{"compound": "a-InGaZnO4", "system": "O atom (neighbours Zn at 1.98 Å (which has 4 O), In at 2.08 Å (5 O), In at 2.13 Å (4 O), Ga at 2.32 Å (4 O); 2.23 Å from the defect) at an O vacancy (charge 0; the missing O was bonded to 1 In, 2 Ga and 1 Zn; nearest metals Ga at 1.5 Å, Ga at 1.7 Å, Zn at 2.2 Å, In at 2.4 Å and Ga at 3.5 Å), 1 eV broadening applied, energy calibrant: measured ZnO peak", "method": "LAK with a full core hole on r2SCAN geometries", "remark": "not checked against measurements; a learned potential made the glass", "O K-edge absorption intensity at the top of peak 1 of 5 (as a cross section) [Mb]": 1.08, "O K-edge absorption cross section at the 2nd of 5 peaks [Mb]": 0.69, "maximum cross-section of the 3rd of 5 peaks in the O K-edge absorption spectrum [Mb]": 0.68, "O K-edge XAS peak cross-section (peak 4 of 5) [Mb]": 0.65, "O K-edge XAS peak cross-section (peak 5 of 5) [Mb]": 0.53}